Computed values

DFT-LDA gives 2H-Si₀.₅Ge₀.₅ a softest optical mode frequency at q = 0 (negative if unstable) of 72.49 cm^-1.

SevenNet-l3i5 (machine-learned potential) predicts that L12 Co₃Pt (pressurized to 20 GPa) has a softest optical mode frequency at q = 0 (negative if unstable) of 48.45 cm^-1.

PET-OMAD-S (machine-learned potential) gives KSr₂AsI₂ (space group P-6m2) (at the lattice parameters of RbSr₂AsI₂) a softest optical mode frequency at q = 0 (negative if unstable) of 43.83 cm^-1.

DFT (PBEsol) predicts that HfRh3 (space group Pm-3m) (-2.4% biaxial strain in the (001) plane) has a softest optical mode frequency at q = 0 (negative if unstable) of 133.7 cm^-1.

r2SCAN meta-GGA predicts that wurtzite aluminum arsenide (at the lattice parameters of GaAs) has a softest optical mode frequency at q = 0 (negative if unstable) of 76.27 cm^-1.

DFT (PBE) predicts that MgTiO₃ (magnesium titanate) (space group Pm-3m) has a softest optical mode frequency at q = 0 (negative if unstable) of -249.8 cm^-1, a relative permittivity ε_r (electronic contribution, averaged over directions) of 6.416, a n_∞ (orientational average) of 2.533 and an optical birefringence (extraordinary minus ordinary) of 0.000. In the lab, MgTiO3 (geikielite (hexagonal), R-3) shows a refractive index of 2.19 (mean index).

PBE+D3(BJ) gives GeSSe (space group P3m1) a softest optical mode frequency at q = 0 (negative if unstable) of 148.4 cm^-1.

PET-OMAD-S (machine-learned potential) predicts that Pd₂InGe (space group Pmn2₁) has a softest optical mode frequency at q = 0 (negative if unstable) of 68.63 cm^-1.